Calculated properties

Compound, Space group, Case, Functional, Result
MnPt2Te6, C2/m, -, r2SCAN+rVV10, net moment 0.36 μB per atom
Hf2Sr3O7, Ccce, "(010) facet, O termination above Sr", r²SCAN, surface energy 0.81 J/m²
post-perovskite RhCaO3, -, -, r²SCAN, energy of formation -1.92 eV per atom
AlCd2AgO4, I-42m, self-localized hole, r²SCAN, trapping energy 0.47 eV; level above valence band 1.05 eV; distortion energy 0.58 eV